formula & space group & system & measured & method & remark & calculated energy band gap [eV] \\
\hline
Mg2ZrO4 & C2/m & - & - & HISS+SOC & - & 6.4 \\
TiNb2Ga2 & P4/mbm, no. 127 & (100) facet, thickness t = 13.6 Å & - & HSE06 & - & 0.0 \\
PtAl4Si & R-3m, no. 166 & (10-10) facet, thickness t = 6.1 Å & - & PBEsol & - & 0.0 \\
RbIn4I5 & - & slab cut parallel to the (100) plane, ≈11-Å-thick layer, film plane {310} in the underlying cubic frame & - & LDA & - & 1.8 \\
Rb4Mg2IClBr6 & C2/m, no. 12 & - & - & LC-ωPBE & - & 9.5 \\
spinel Mg2GeO4 & - & - & Mg2GeO4 (spinel, Fd-3m): optical gap 5.1 eV (film, spectroscopic ellipsometry) & r2SCAN & - & 4.0 \\
TlCuBiCl6 & C2, no. 5 & (100) facet, thickness t = 10.4 Å & - & PBEsol+DMFT & doubtful: the run may have ended in a false, metastable or unconverged electronic or spin state & 0.0 \\
Mg3Gd2Ni2 & Cmmm, no. 65 & (110) facet, thickness t = 11.4 Å & - & HISS & - & 0.0 \\
orthorhombic PtSi & - & (110) facet, thickness t = 4.5 Å & bulk PtSi (B31, Pnma): band gap 0 eV (a metal, no gap) & HSE06 & - & 0.0 \\
Ti3MoAl2 & P-3m1 & - & - & HSE06 & - & 0.0 \\
Cu2ZnSiS3Se & Cm, no. 8 & (010) facet, thickness t = 7.4 Å & - & PBEsol & - & 1.7 \\
TiFeCoIn & F-43m, no. 216 & - & - & HSE06 & - & 0.8 \\
Ta2Mo & P-3m1, no. 164 & - & - & PBEsol & - & 0.0 \\
InAl4PSb4 & I-4, no. 82 & - & - & WC & - & 1.2 \\
HfMoGe & Pnma, no. 62 & (001) facet, thickness t = 8.3 Å & - & HSE06 & - & 0.0 \\
RbMgSbBr6 & P312 & (11-20) surface, 10.6 Å film & - & HSEsol & - & 3.6 \\
ZnHg3V4O14 & C2, no. 5 & - & - & r2SCAN & - & 2.1 \\
AuNiBi2 & P-3m1 & (10-10) surface, 7.5 Å film & - & HSEsol+SOC & - & 0.0 \\
CaYAuGe & F-43m, no. 216 & (110) facet, thickness t = 7.5 Å & - & LDA & - & 0.0 \\
NdCoSi3 & I4mm & - & - & r2SCAN & - & 0.0 \\
Eu3Bi2S4F4 & I4/mmm, no. 139 & two-dimensional crystal, 2L & - & HSE06+D3(BJ) & - & 0.0 \\
Bi6Se4S2Te3 & Cm, no. 8 & - & - & PBEsol0 & - & 2.2 \\
SrRuRhP2 & I-4m2, no. 119 & (100) facet, thickness t = 7.9 Å & - & HSE06 & - & 0.0 \\
Mo3VSe7Te & Cm & sheet, 2 layers & - & HSE06+D3(BJ) & - & 0.0 \\